## the reaction CH2C(CH2)NH* → CH2C(CH2)N* + H* on Si-terminated CoSi2(111)
RPBE//rev-vdW-DF2 results
activation energy from the adsorbed reactant: 1.03 eV

## reaction Al(Me-amd)* → Al* + Me-amd* on Rh(111), Me-amd: N,N'-dimethylacetamidinate
RPBE//rev-vdW-DF2 results
activation energy from the adsorbed reactant: 1.63 eV

## HCO* dissociation to CH* + O* at the (321) surface of molybdenum
rev-vdW-DF2 results
remark: this method missed its lab check
activation energy from the adsorbed reactant: 0.23 eV

## reaction Mo((CH3)3CN)2(N(CH3)2)* → Mo((CH3)3CN)(N(CH3)2)* + (CH3)3CN* on Si-terminated Mo3Si(110)
rev-vdW-DF2 results
remark: this method missed its lab check
activation energy from the adsorbed reactant: 0.81 eV

## dissociation of adsorbed Al(N(CH3)2)(CH3O) into adsorbed Al(N(CH3)2) and CH3O on Al-terminated Al3Ta(110)
optB88-vdW//rev-vdW-DF2 results
remark: the same calculation in rev-vdW-DF2 missed its lab check
activation energy from the adsorbed reactant: 0.59 eV

## *RuO2 → *RuO + *O on Ru(0001) predosed with iodine to 5.9 atoms nm⁻², A = 1.02 nm²
optB88-vdW//rev-vdW-DF2 results
remark: the same calculation in rev-vdW-DF2 missed its lab check on clean surfaces' barriers; the barrier may be too high, as the path starts above the reactants' lowest state
activation energy from the adsorbed reactant: 0.32 eV
E_a,rev (from separately adsorbed products): 0.88 eV
E_TS(covered) − E_TS(clean), both relative to the gas phase: 1.10 eV

## C2H5* → CH3CH* + H* on the Si-terminated C54-TiSi2(111) surface
r2SCAN+rVV10//rev-vdW-DF2 results
remark: the same calculation in rev-vdW-DF2 missed its lab check
activation energy from the adsorbed reactant: 0.92 eV

## reaction Al(CH3CH(CH2)CH3)* → Al* + CH3CH(CH2)CH3* on Al-terminated θ-CuAl2(001)
r2SCAN+rVV10//rev-vdW-DF2 results
remark: the same calculation in rev-vdW-DF2 missed its lab check; the saddle has no imaginary mode on a rigid slab
activation energy from the adsorbed reactant: 0.47 eV

## reaction Zn(iPr-amd)(C2H5)* → Zn(C2H5)* + iPr-amd* on Co(0001), iPr-amd: N,N'-diisopropylacetamidinate
r2SCAN+rVV10//rev-vdW-DF2 results
remark: the same calculation in rev-vdW-DF2 missed its lab check
activation energy from the adsorbed reactant: 0.15 eV
apparent activation barrier, referenced to the gas-phase reactant: -2.49 eV

## the reaction CH3NH2* → CH3* + NH2* on N-terminated ε-TaN(10-11)
RPBE//rev-vdW-DF2 results
activation energy from the adsorbed reactant: 1.85 eV
apparent activation barrier, referenced to the gas-phase reactant: 0.60 eV

## the reaction Ti(Cp)* → Ti(cyclo[CCHCHCHCH])* + H* on Al-terminated Al3Ti(110)
r2SCAN+rVV10//rev-vdW-DF2 results
remark: the same calculation in rev-vdW-DF2 missed its lab check
activation energy from the adsorbed reactant: 1.96 eV

## surface reaction c-C6(ads) → chain-C6(ads) on NiSi2(111) with Si termination, chain-C6: a chain of bare carbon atoms, ring-C6: a ring of bare carbon atoms
RPBE//rev-vdW-DF2 results
remark: the surface itself rearranges
activation energy from the adsorbed reactant: 0.63 eV